Calculated properties

HfZrMo4O16 [C2], +1% biaxial strain in the (001) plane, other dimensions held | HSE06 | computed minimum vertical band gap: 4.391 eV | optical transition energy (median): 8.261 eV
rhombohedral Ti2PSe2 [R-3m] | RPA@r2SCAN (remark: doubtful: it includes the strain energy of another functional's geometry) | E_form: -1.19 eV atom⁻¹
cubic Fe3In [Pm-3n] | r2SCAN+rVV10 | mean density of states in a window of roughly ±0.2 eV centred on EF: 0.623 states/eV per atom | spin polarisation of the electronic states near the Fermi level: -34.97 % | highest spin moment of any atom: 2.806 Bohr magnetons
monoclinic Sc8Te3Se9 [C2] | SCAN+rVV10 | computed minimum vertical band gap: 0.760 eV
Nb2MoAl [Fm-3m] | HSE06 | mean density of states in a window of roughly ±0.4 eV centred on EF: 0.742 states/eV per atom
monoclinic C7H4I2Se [P2_1/m] | PET-MAD-S 1.6+D3(BJ) (machine-learned potential) | V/N: 15.9 Å³/atom
cubic FeSi [Pm-3m] | revTPSS | V/N: 10.2 Å³/atom
tetragonal RbMgCuTe2 [I-4m2], uniaxially strained by +1% along [110] | PBEsol | strain-induced change in total energy: 0.218 meV atom⁻¹ | uniaxial stress (tension positive): 0.253 GPa
SrSnZr2O6 [R3], at 8 GPa | HSE06 | V/N: 13.5 Å³/atom
tetragonal Sn3Ge3Se5Te [P4mm], +1.6% biaxial strain parallel to (001) | PET-OMat-S (machine-learned potential) | strain-induced change in total energy: 5.045 meV atom⁻¹ | avg. in-plane stress (+ = tension): 1.819 GPa
tetragonal BaCdAsF [P4/nmm], uniaxially strained by -0.75% along [001] | r2SCAN | effective mass of electrons: 0.25 m_0
tetragonal HfZrO4 [P-4m2], +2.4% biaxial strain parallel to (001) | r2SCAN | V/N: 11.5 Å³/atom